[r²SCAN] TiTaSbO₆ (P1̄): polaron mass for holes = 3.3 mₑ
[r2SCAN+rVV10 and r2SCAN] BaSr2Bi2 (P-3m1): polaron mass for holes = 0.90 mₑ
[r2SCAN+rVV10 and r2SCAN] MgCd₄S₅ (R3m): polaron mass for holes = 1.7 mₑ
[r²SCAN] BaCaPtO3 (C2/m): polaron mass for holes = 6.2 mₑ
[r²SCAN] LiYSe2 (R-3m): polaron mass for holes = 2.0 mₑ
[r²SCAN] CuInW₂O₈ (C2/c): polaron mass for holes = 5.5 mₑ
[r²SCAN] TbRhO3 (Pnma): polaron mass for holes = 2.9 mₑ
[r2SCAN+rVV10 and r2SCAN] Mg₂Sn₂AsP₃ (C2): polaron mass for holes = 0.53 mₑ
[r²SCAN] OsSbTe (P21/c): polaron mass for holes = 1.5 mₑ
[r²SCAN] Ca₃BN₃ (P4/mmm): polaron mass for holes = 1.6 mₑ
[r²SCAN] Cd2Ge2AsP3 (C2): polaron mass for holes = 0.24 mₑ
[r²SCAN] Li₅GaS₄ (P2₁/m): polaron mass for holes = 2.0 mₑ
[r2SCAN+rVV10 and r2SCAN] chalcopyrite MgSnSb₂: polaron mass for holes = 0.28 mₑ
[r²SCAN] Cu₂CdSiSeS₃ (Cm): polaron mass for holes = 1.1 mₑ
[r²SCAN] BeSnN₂ (Pna2₁): polaron mass for holes = 1.4 mₑ
[r2SCAN+rVV10 and r2SCAN] Zn₄TeSe₃ (R3m): polaron mass for holes = 0.77 mₑ
[r²SCAN] Sr₂H₃I (P3̄m1): polaron mass for holes = 0.60 mₑ
[r2SCAN+rVV10 and r2SCAN] AgIn₅Te₄Se₄ (P4̄2m): polaron mass for holes = 1.0 mₑ
[r²SCAN] SmBi₂O₄Br (P4/mmm): polaron mass for holes = 2.0 mₑ
[r²SCAN] H-lanthanum borate (P2₁/m): polaron mass for holes = 5.7 mₑ
[r²SCAN] Cu₃GaAl₂Se₆ (C2): polaron mass for holes = 0.74 mₑ
[r2SCAN+rVV10 and r2SCAN] GePO3F (P21/c): polaron mass for holes = 9.9 mₑ
[r²SCAN] La₂N₂Te (C2/c): polaron mass for holes = 0.96 mₑ
[r²SCAN] MgGa₂TiO₆ (R3): polaron mass for holes = 12 mₑ